Computed values

CH3C(C)CC(CH3)CHO(ads) → CH3C(C)CC(CH3)CO(ads) + H(ads) on the Ru(10-11) surface; RPBE//rev-vdW-DF2 (remark: not checked against measurements); reaction energy (each species adsorbed separately) -0.51 eV